Crystal	Space group	Case	Theory	Remark	Result
the reaction AlH(N(CH3)2)* → AlH* + N(CH3)2* on Al/Ni-terminated NiAl(110)	-	-	rev-vdW-DF2	this method puts whole depositions too far uphill	reaction energy relative to isolated adsorbed species, without coadsorbate interactions 0.78 eV
initially clean InP(110) with 4.1 adsorbed HBr molecules per nm²	-	removal of one surface atom as InBr3(g), in-plane supercell area: 1.47 nm2	HSE06//r2SCAN+rVV10	not checked against measurements; an upper bound	removal energy at the easiest site found, with any ligands taken from the surface 3.51 eV
the reactant complex of the gas-phase protolysis TiF4 + (CH3)2NNH2 → Ti(CH3N(CH3)NH)F3 + HF	-	singlet	r2SCAN-D4//ωB97X-D3(BJ)	not checked against measurements	298 K enthalpy referenced to the isolated reactants -88.5 kJ mol⁻¹
clean (0001) facet of α-Al2O3	-	etch step *Al + *OH + HF(g) → *Al-F + H2O(g) (HF turning OH into H2O; once the site has reacted with 1 HF), in-plane supercell area: 1.37 nm2	ωB97M-V//r2SCAN+rVV10	not checked against measurements; a better way to the gas may need less; a surface atom is also pulled from its site	energy of the desorbed gaseous product relative to its adsorbed state 1.33 eV
Si nitride Si-N bond cleavage by F⁻ (Si(NH2)2F-NHSiH3 cluster, water as solvent)	-	1 further explicit water, etchant at 1 mol/L, associative path	ωB97M-V/SMD//B3LYP-D4	this method missed its lab check; with so few waters the separated reactants lie too high, so the etchant seems too reactive; ωB97M-V's Si-N barriers are far below those from measured etch rates	gas-phase electronic energy component of the Gibbs free energy of activation at 25 °C 146.0 kJ mol⁻¹; continuum solvation contribution to the Gibbs energy of activation at 25 °C -46.3 kJ mol⁻¹; ZPE correction to the activation free energy at 25 °C -9.8 kJ mol⁻¹; thermal enthalpy contribution to the Gibbs free energy of activation at 25 °C 1.9 kJ mol⁻¹; −TΔS contribution to ΔG‡ at 25 °C -5.7 kJ mol⁻¹
ZrCu2Zn	#225	r2SCAN-optimized geometry	DFT-PBEsol	-	average carrier speed at the Fermi level 5.80 ×10⁵ m/s
the gas-phase dissociation GaHF → GaH + F	-	-	r2SCAN-D4//ωB97X-D3(BJ)	not checked against measurements	BDE(0 K) 4.26 eV
gaseous TaHCl⁺	-	triplet, cation of: chlorohydridotantalum	B2GP-PLYP-D3(BJ)//ωB97X-D3(BJ)	the singlet is spin-contaminated, so the true gap is probably about twice this	singlet–triplet electronic energy gap (ES − ET) 0.23 eV
O-transfer step from adsorbed CH3CO to the Mo(321) surface, CH3CO* → CH3C* + O*	-	-	RPBE//rev-vdW-DF2	not checked against measurements	reaction energy relative to isolated adsorbed species, without coadsorbate interactions -1.25 eV
the gas-phase reaction NbBr2 → NbBr + Br	-	-	ωB97M-V//PBE0-D3(BJ)	not checked against measurements	BDE at 298 K 412.2 kJ mol⁻¹; Gibbs free energy change of the reaction at 298 K and 1 bar 377 kJ mol⁻¹; Gibbs free energy change of the reaction at 500 K and 1 bar 352 kJ mol⁻¹; Gibbs free energy change of the reaction at 700 K and 1 bar 327 kJ mol⁻¹
electron-attachment-induced fragmentation of vapor-phase AlF2Cl into AlF2⁻ and neutral Cl	-	-	PBE0-D3(BJ)//ωB97X-D3(BJ)	not checked against measurements	reaction threshold energy from thermochemistry at 0 K 2.95 eV
Si0.5Ge0.5(100), with OH on each dimer's Si and H on its Ge, on alternate sides of the row, after replacing 1.6 OH per nm² by Cl	-	in-plane supercell area: 1.23 nm2	r2SCAN+rVV10	from a provisional projection; one random arrangement of the alloy	average ICOHP of intact back bonds to Ge and Si before modification, for surface Si that bonds to 1 added Cl -5.36 eV; post-modification mean ICOHP of intact back-bonds to Ge and Si at surface Si sites with 1 added Cl -5.30 eV
Sr-site-substituted SrTiO3 in the perovskite structure (3 Ba per 8 f.u.)	-	monoclinic Cm, one special quasirandom structure, stress-free, pseudocubic axes a ≤ b ≤ c	DFT (LDA)	the same calculation in r2SCAN+rVV10 missed its lab check; the cell is polar, so this may be a frozen ferroelectric's response; omits the quantum motion that keeps real SrTiO3 non-polar	soft phonon frequency for polarization along a 72 cm⁻¹; b-axis soft-mode frequency 80 cm⁻¹; soft-mode frequency ωs in the c direction 80 cm⁻¹; relative contribution of the soft mode to the lattice dielectric constant along a 0.25; soft-mode fraction of the ionic dielectric constant along b 0.44; fraction of the c-axis ionic permittivity due to the soft mode 0.44
the gas-phase dissociative ionization e⁻ + PH2(NHMe) → PH2 + NHMe⁺ (rearranged) + 2 e⁻	-	-	B2GP-PLYP-D3(BJ)//ωB97X-D3(BJ)	not checked against measurements	reaction threshold energy from thermochemistry at 0 K 8.95 eV
the gas-phase ion-pair formation e⁻ + GeF(NH2) → Ge(NH2)⁺ + F⁻ + e⁻	-	-	ωB97M-V//ωB97X-D3(BJ)	not checked against measurements	reaction threshold energy from thermochemistry at 0 K 8.94 eV
AlCl2I adsorbed on Al-terminated Al3Ta(110)	-	-	RPBE//rev-vdW-DF2	the same calculation in rev-vdW-DF2 missed its lab check on binding energies	harmonic Gibbs free energy of adsorption at 10 Pa and 200 °C -0.14 eV; harmonic Gibbs free energy of adsorption at 10 Pa and 300 °C 0.13 eV; harmonic Gibbs free energy of adsorption at 10 Pa and 400 °C 0.40 eV
surface decomposition of AlCl3* to AlCl2* + Cl* on the Al termination of RuAl(100)	-	-	optB88-vdW//rev-vdW-DF2	the same calculation in rev-vdW-DF2 missed its lab check; no saddle was found on the path	activation energy along the proposed path, from the adsorbed reactant 0.54 eV; maximum energy along the proposed reaction path, relative to the gas-phase reactant -2.03 eV
vacant O site in amorphous Ga–Zn oxide (Ga:Zn = 1:2)	-	independent structural model 3 with 156 atoms	DFT (r2SCAN)	a learned potential made the glass; not checked against measurements	site-averaged energy over all O sites above the lowest-energy form found, q = +2, locally relaxed 1.56 eV; spread (standard deviation) of the site energies over all O sites in charge state +2, each locally relaxed 0.82 eV
bare W(110) surface	-	Ru atom (in C8H8O2Ru; bonded to 6 C, and to 2 W of the surface) of reacted tricarbonyl(1,3-cyclohexadiene)ruthenium (split into C8H8O2Ru (on W) and CO (on W)), adsorbed at a surface density of 0.88 × 10¹⁴ per cm²	RPBE ΔSCF on r2SCAN+rVV10 geometries	its lab check passed, but had no case like this; its calibration, in a metal, may not carry over; other products may be lower; less sure for a transition metal in a compound	binding energy of the Ru 3d5/2 photoemission line (zero at the Fermi level, calibrated using one measured line) 280.11 eV
gas-phase reaction Sn(NCO)4 → Sn(NCO)3 + NCO	-	-	r2SCAN-D4//PBE0-D3(BJ)	not checked against measurements	BDE at 298 K 321.3 kJ mol⁻¹
clean Si(001)-2×1, strained by −3.0% in its plane	-	neutral C atom on Si's site, computational cell spanning 2.22 nm^2	rev-vdW-DF2//r2SCAN+rVV10	r2SCAN+rVV10 missed its lab check	segregation energy from the ninth atomic layer to the top atomic layer (negative if favourable) -0.34 eV; segregation energy from the ninth atomic layer to the second atomic layer (negative if favourable) -0.17 eV; segregation energy from the ninth atomic layer to the third atomic layer (between the dimer rows) (negative if favourable) 0.26 eV; segregation energy from the ninth atomic layer to the fourth atomic layer (between the dimer rows) (negative if favourable) 0.22 eV; segregation energy from the ninth atomic layer to the fourth atomic layer (under a dimer row) (negative if favourable) -0.57 eV; segregation energy from the ninth atomic layer to the sixth atomic layer (negative if favourable) -0.06 eV
α-cristobalite SiO2(101) surface with 4.9 single silanol groups per nm²	-	O atom (in C6H18N3O3Sn; bonded to 2 O) of the adsorbed product of the step O-Sn(NMe2)3* + O3 → O-Sn(NMe2)2(NMeCH2-OOOH)* (earlier: Sn(NMe2)4 binds at O-H and loses NMe2 as HNMe2), adsorbed at a surface density of 0.61 × 10¹⁴ per cm²	HSE06 ΔSCF on r2SCAN+rVV10 geometries	its lab check passed, but had no case like this; the product may have lower forms; less sure, as electrons probably drifted into a level that the hole pulls down	O 1s core-electron binding energy (CEBE) from the adsorbate-free substrate's vacuum level on a scale anchored to one measured line 541.09 eV; O 1s BE shift from the substrate signal 3.14 eV
O-doped Pd(111) (one substitutional dopant, site 4.5 Å below the surface)	-	oxygen relaxes away from the ideal site	rev-vdW-DF2	this method missed its lab check on pure metals	incorporation energy of O in place of Pd (vs. gaseous H2O less H2 for O, crystalline Pd for the removed atom) 3.35 eV
Hf0.5Zr0.5O2:Gd,Sc (P21/c monoclinic), Gd on 3.12% and Sc on 3.12% of cation sites, compensating vacancies on 1.56% of O sites	-	zero external stress, random alloy modelled by one Hf15Zr15GdScO63 SQS	hybrid DFT (HSE06)	not checked against measurements	mean electronic dielectric constant 4.34
c-[C(CH(CH3)2)CHCC(CH3)(O)CHCH]* → c-[C(CH(CH2)(CH3))CHCC(CH3)(O)CHCH]* + H* on Ru(10-15)	-	-	r2SCAN+rVV10//rev-vdW-DF2	not checked against measurements	reaction energy relative to isolated adsorbed species, without coadsorbate interactions -0.42 eV
gas-phase dissociative ionization e⁻ + Sn(OtBu)3 → Sn(OtBu)2⁺ + OtBu + 2 e⁻	-	-	B2GP-PLYP-D3(BJ)//ωB97X-D3(BJ)	not checked against measurements	reaction threshold energy from thermochemistry at 0 K 9.98 eV
gaseous Si(iBu)Cl2	-	name: dichloro(isobutyl)silicon	binary-encounter-Bethe (BEB) theory on Hartree-Fock orbitals with an ωB97M-V threshold	not checked against measurements	kiz (Maxwellian, Te = 2 eV) 4.5e-16 m³/s; kiz (Maxwellian, Te = 3 eV) 3.5e-15 m³/s; kiz (Maxwellian, Te = 5 eV) 2.4e-14 m³/s; kiz (Maxwellian, Te = 10 eV) 1.3e-13 m³/s
gaseous Ge2H6⁺	-	doublet, cation of: digermane	ωB97X-D3(BJ)	-	distance between the central Ge atom and a coordinating H atom 1.520 angstrom; Ge–Ge distance 2.741 angstrom; Ge-Ge-H angle (at the central atom) 98 degrees; H-Ge-H angle (at the central atom) 118 degrees
an O vacancy near the interface of amorphous ZrO2 on amorphous Al2O3	-	1.7 Å into the amorphous ZrO2 from interface 2, at a site bonded to 1 Al + 2 Zr	hybrid DFT (HSE06)	one site in one model	total spin moment in charge state +2 0.00 μ_B; minimum Al-Zr distance across the vacancy (q = +2) 3.39 angstrom
pristine Cu(111)	-	inhibitor layer of 1-hexyne (bound by BuCCH → C6H9* + ½ H2), 1.48 nm² periodic slab model	rev-vdW-DF2//r2SCAN+rVV10	r2SCAN+rVV10 missed its lab check on layers' densities and losses	full-layer coverage, until sites run out or further molecules gain over 0.8 eV less than the first 6.1 molecules per nm²
monoclinic HfO2(010) between TiN(001) electrodes with 7.5 more O per nm²	-	Hf atom (bonded to 8 O at 2.08 to 2.38 Å; 3.2 Å into the monoclinic HfO2(010) from the electrode's outer plane) in a stack	PBEsol ΔSCF on r2SCAN geometries	atoms' shifts narrowly missed their lab check; one small model of the interface; the shift's zero is unsure by a few tenths of an eV; the frozen core made Hf's shifts 21% too large in test molecules	Hf 4f binding energy shift relative to the average in monoclinic HfO2(010) at 3 to 5.5 Å from the metal 0.25 eV; hafnium 4f chemical shift excluding final-state screening, referred to the average photoemission line in monoclinic-phase HfO2(010) between 3 and 5.5 Å from the metal 0.39 eV; final-state component of ΔEB(Hf 4f) relative to the average over sites 3–5.5 Å from the metal in monoclinic HfO2(010) -0.14 eV
L12 Ni3Ge	-	r2SCAN-optimized geometry	hybrid DFT (HSE06)	-	ρ₀λ product (constant mean free path approximation) 35.0 ×10⁻¹⁶ Ω m²